DFT results

DFT-r2SCAN gives a Ga atom (bonded to 6 O; 2.92 Å from the defect) at interstitial H (charge -1; as H on metal; nearest metals Ga at 1.6 Å, Ga at 1.9 Å, Ga at 2.6 Å, Ga at 2.9 Å and Ga at 3.0 Å) in amorphous In-Ga mixed oxide with a molar In-to-Ga ratio of 1:5 (remark: such values missed their lab check; a learned potential made the glass; usually not the lowest form at this charge; the sign means little, as η is near 1) a C_Q (e²qQ/h) of ⁷¹Ga of 4.2 MHz and a quadrupolar asymmetry of 0.99. DFT-r2SCAN predicts that a Ga atom (bonded to 4 O; 2.80 Å from the defect) at interstitial H (charge +1; as a hydroxyl; nearest metals Ga at 2.4 Å, Ga at 2.4 Å, Ga at 2.8 Å, Zn at 2.9 Å and Ga at 3.0 Å) in amorphous Ga-Zn oxide (Ga:Zn = 5:1) (remark: such values missed their lab check; a learned potential made the glass) has a C_Q (e²qQ/h) of ⁷¹Ga of -17.9 MHz and a quadrupolar asymmetry of 0.54. HSE06 on r2SCAN geometries gives a Ga atom (neighbours O at 1.83, 1.92, 1.94 and 1.99 Å; H at 1.70 Å; nearest metal Ga at 2.97 Å; 1.7 Å from the defect) at an O vacancy holding two H (charge 0; as two H on metals; the missing O was bonded to 2 In, 1 Ga and 1 Zn; nearest metals Zn at 2.1 Å, In at 2.2 Å, Ga at 2.3 Å, In at 2.4 Å and In at 3.3 Å) in In-Ga-Zn oxide (amorphous, 1:2:1 metal atomic ratio) (remark: such values missed their lab check; a learned potential made the glass) a C_Q (e²qQ/h) of ⁷¹Ga of -22.2 MHz and a quadrupolar asymmetry of 0.70. DFT-r2SCAN gives a Ga atom (bonded to 4 O; 3.60 Å from the defect) at an O vacancy holding one H (charge +1; as H on metal; the missing O was bonded to 3 Ga; nearest metals Ga at 1.6 Å, Ga at 2.2 Å, Ga at 2.7 Å, Zn at 3.2 Å and Ga at 3.5 Å) in amorphous Ga-Zn mixed oxide with a molar Ga-to-Zn ratio of 2:1 (remark: such values missed their lab check; a learned potential made the glass) a C_Q (e²qQ/h) of ⁷¹Ga of 17.1 MHz and a quadrupolar asymmetry of 0.47. DFT-r2SCAN predicts that a Ga atom (bonded to 4 O at 1.84 to 1.88 Å) in amorphous Ga-Zn oxide (Ga:Zn = 1:1) (defect-free, quenched sample 4) (remark: such values missed their lab check; a learned potential made the glass) has a C_Q (e²qQ/h) of ⁷¹Ga of 14.8 MHz and a quadrupolar asymmetry of 0.32. HSE06 on r2SCAN geometries predicts that a Ga atom (bonded to 4 O; 3.71 Å from the defect) at an O vacancy (charge 0; the missing O was bonded to 2 In and 1 Ga; nearest metals Ga at 1.5 Å, In at 2.4 Å, In at 2.5 Å, Zn at 2.9 Å and Ga at 2.9 Å) in amorphous In-Ga-Zn oxide (In:Ga:Zn = 2:3:1) (remark: such values missed their lab check; a learned potential made the glass) has a C_Q (e²qQ/h) of ⁷¹Ga of 20.8 MHz. DFT-r2SCAN gives a Ga atom (bonded to 4 O at 1.83 to 1.90 Å) in amorphous Ga2O3 (defect-free, quenched sample 5) (remark: such values missed their lab check; a learned potential made the glass) a C_Q (e²qQ/h) of ⁷¹Ga of 8.2 MHz and a quadrupolar asymmetry of 0.38. HSE06 on r2SCAN geometries predicts that a Ga atom (neighbours O at 1.84, 1.87, 1.87 and 1.89 Å; nearest metal Ga at 3.15 Å; 1.72 Å from the defect) at an O vacancy (charge +2; the missing O was bonded to 1 In and 2 Ga; nearest metals Ga at 1.7 Å, In at 2.4 Å, Ga at 2.9 Å, Ga at 3.0 Å and In at 3.4 Å) in In-Ga-Zn oxide (amorphous, 3:2:1 metal atomic ratio) (remark: such values missed their lab check; a learned potential made the glass; includes a lasting rearrangement of the glass; the sign means little, as η is near 1) has a C_Q (e²qQ/h) of ⁷¹Ga of -9.7 MHz and a quadrupolar asymmetry of 0.90. HSE06 on r2SCAN geometries predicts that a Ga atom (bonded to 5 O; 2.38 Å from the defect) at an O vacancy holding two H (charge +2; as one H on metal and a hydroxyl; the missing O was bonded to 3 In; nearest metals In at 2.1 Å, In at 2.1 Å, In at 2.2 Å, In at 3.0 Å and In at 3.5 Å) in In-Ga-Zn oxide (amorphous, 4:1:1 metal atomic ratio) (remark: such values missed their lab check; a learned potential made the glass; the structure isn't a minimum in HSE06) has a C_Q (e²qQ/h) of ⁷¹Ga of 12.8 MHz. LAK on r2SCAN geometries gives a Ga atom (bonded to 4 O; to 5 O without the defect; 2.49 Å from the defect) at an O vacancy holding two H (charge 0; as two H on metals; the missing O was bonded to 1 In, 1 Ga and 2 Zn; nearest metals In at 2.1 Å, Zn at 2.1 Å, Zn at 2.1 Å, Ga at 2.5 Å and Zn at 3.4 Å) in In-Ga-Zn oxide (amorphous, 1:1:2 metal atomic ratio) (remark: such values missed their lab check; a learned potential made the glass) a C_Q (e²qQ/h) of ⁷¹Ga of -18.7 MHz. LAK on r2SCAN geometries gives a Ga atom (bonded to 5 O; 3.22 Å from the defect) at interstitial H (charge -1; as H on metal; nearest metals Ga at 1.8 Å, In at 1.9 Å, Ga at 2.2 Å, Ga at 3.2 Å and Ga at 3.3 Å) in In-Ga-Zn oxide (amorphous, 1:4:1 metal atomic ratio) (remark: such values missed their lab check; a learned potential made the glass; usually not the lowest form at this charge; includes a lasting rearrangement of the glass) a C_Q (e²qQ/h) of ⁷¹Ga of -15.0 MHz. DFT-r2SCAN predicts that a Ga atom (bonded to 4 O; 3.40 Å from the defect) at an O vacancy holding two H (charge 0; as two H on metals; the missing O was bonded to 2 In and 1 Ga; nearest metals Ga at 1.9 Å, Ga at 2.7 Å, In at 2.9 Å, Ga at 3.2 Å and In at 3.3 Å) in amorphous In-Ga mixed oxide with a molar In-to-Ga ratio of 1:2 (remark: such values missed their lab check; a learned potential made the glass) has a C_Q (e²qQ/h) of ⁷¹Ga of 24.9 MHz and a quadrupolar asymmetry of 0.86. HSE06 on r2SCAN geometries predicts that a Ga atom (bonded to 4 O; 3.93 Å from the defect) at interstitial H (charge +1; as a hydroxyl; nearest metals In at 2.3 Å, In at 2.5 Å, In at 2.8 Å, In at 2.8 Å and In at 2.8 Å) in amorphous In-Ga mixed oxide with a molar In-to-Ga ratio of 2:1 (remark: such values missed their lab check; a learned potential made the glass) has a C_Q (e²qQ/h) of ⁷¹Ga of 14.4 MHz. DFT-r2SCAN gives a Ga atom (bonded to 5 O; 3.47 Å from the defect) at an O vacancy holding one H (charge -1; as H on metal; the missing O was bonded to 1 In, 1 Ga and 2 Zn; nearest metals Zn at 1.3 Å, Ga at 1.9 Å, Zn at 1.9 Å, In at 2.6 Å and Ga at 3.2 Å) in amorphous InGaZnO4 (cooled at 3 K/ps) (remark: such values missed their lab check; a learned potential made the glass; it may ionize in a larger cell; metals trap two of the electrons, and in HSE06 such forms are almost never as stable as charge +1) a C_Q (e²qQ/h) of ⁷¹Ga of 11.9 MHz and a quadrupolar asymmetry of 0.76. HSE06 on r2SCAN geometries predicts that a Ga atom (bonded to 4 O at 1.81 to 1.89 Å) (the higher in coupling of 2 such) in amorphous Ga-Zn mixed oxide with a molar Ga-to-Zn ratio of 1:2 (non-defective cell, melt-quench realization 4) (remark: such values missed their lab check; a learned potential made the glass) has a C_Q (e²qQ/h) of ⁷¹Ga of 15.6 MHz. LAK on r2SCAN geometries predicts that a Ga atom (with a share of the trapped electrons; neighbours O at 1.87, 2.08 and 2.11 Å; nearest metal In at 2.96 Å; 3.32 Å from the defect) at an O vacancy holding one H (charge -1; as H on metal; the missing O was bonded to 3 In and 1 Ga; nearest metals Ga at 1.9 Å, In at 2.4 Å, In at 2.6 Å, In at 2.7 Å and In at 3.1 Å) in amorphous In-Ga mixed oxide with a molar In-to-Ga ratio of 1:1 (remark: such values missed their lab check; a learned potential made the glass; it may ionize in a larger cell; metals trap two of the electrons, and in HSE06 such forms are almost never as stable as charge +1; includes a lasting rearrangement of the glass) has a C_Q (e²qQ/h) of ⁷¹Ga of -31.2 MHz and a quadrupolar asymmetry of 0.68.